According to hybrid DFT (HSE06), YTaRu<sub>3</sub>OsSn<sub>2</sub> (Pmm2, No. 25) has a calculated band gap of 0.43 eV.
At the r2SCAN+U level, manganotapiolite (MnTa<sub>2</sub>O<sub>6</sub>) shows a formation energy of -2.99 eV/atom.
According to r2SCAN+rVV10, AsTeSe<sub>4</sub> (C2/m, No. 12) has a bulk modulus of 37 GPa.
According to hybrid DFT (HSE06), spinel MgGa<sub>2</sub>O<sub>4</sub> (temperature: 300) has a lattice thermal conductivity in its best direction at 300 K by the Boltzmann equation in HSE06 of 22.27 W/(m K), a mean lattice thermal conductivity with one isotope of each element at 300 K by the Boltzmann equation in HSE06 of 22.50 W/(m K), a share of the heat-carrying phonons' scattering that is by four-phonon collisions at 300 K by the Boltzmann equation in HSE06 of 3.6 %, a free path beyond which half of the heat is carried at 300 K by the Boltzmann equation in HSE06 of 148.6 nm, a lattice thermal conductivity along a at 300 K by the Boltzmann equation in HSE06 of 22.27 W/(m K) and a lattice thermal conductivity along b at 300 K by the Boltzmann equation in HSE06 of 22.27 W/(m K). In the lab, it shows a thermal conductivity of 16.26 W/(m K) (spinel, single crystal, 298 K).